First-principles data

* Li2MgBi (P4/mmm, No. 123): PET-OMAD-S (machine-learned potential) single-crystal elastic constant C44 26.34 GPa, isotropic Poisson ratio (VRH) 0.150, vL (polycrystal) 3.694 km s⁻¹, transverse sound velocity vt of the polycrystalline aggregate 2.371 km s⁻¹, Debye temperature ΘD from the average sound velocity 283.3 K
* TlGa2P3 (I-4m2, No. 119), cell parameters taken from TlIn2P3: PBE (remark: doubtful) single-crystal elastic constant C44 35.11 GPa, isotropic Poisson ratio (VRH) 0.094, vL (polycrystal) 3.872 km s⁻¹, transverse sound velocity vt of the polycrystalline aggregate 2.592 km s⁻¹, Debye temperature ΘD from the average sound velocity 280.6 K
* ZnHgSTe (R3m): PET-OMAD-S (machine-learned potential) single-crystal elastic constant C44 14.64 GPa, isotropic Poisson ratio (VRH) 0.341, vL (polycrystal) 3.414 km s⁻¹, transverse sound velocity vt of the polycrystalline aggregate 1.676 km s⁻¹, Debye temperature ΘD from the average sound velocity 187.9 K
* InGaAlAs3 (P3m1): GFN1-xTB (tight binding) single-crystal elastic constant C44 13.93 GPa, isotropic Poisson ratio (VRH) 0.361, HV (empirical estimate) 2.789 GPa, vL (polycrystal) 4.094 km s⁻¹, transverse sound velocity vt of the polycrystalline aggregate 1.909 km s⁻¹, Debye temperature ΘD from the average sound velocity 222.4 K
* Pd4GePb (P-6m2, No. 187): SevenNet-l3i5 (machine-learned potential) single-crystal elastic constant C44 12.35 GPa
* rutile-type ZrO2: rigid-ion Morse (force field) single-crystal elastic constant C44 119.2 GPa
* B2 MgAg (Pm-3m): PBE single-crystal elastic constant C44 49.05 GPa [observed: C44 = 48 GPa (B2, single crystal, 298 K)]
* GeSi9 (I-4, No. 82): MACE-MPA-0 (machine-learned potential) single-crystal elastic constant C44 64.44 GPa, isotropic Poisson ratio (VRH) 0.261, HV (empirical estimate) 7.244 GPa, vL (polycrystal) 7.539 km s⁻¹, transverse sound velocity vt of the polycrystalline aggregate 4.287 km s⁻¹, Debye temperature ΘD from the average sound velocity 516.7 K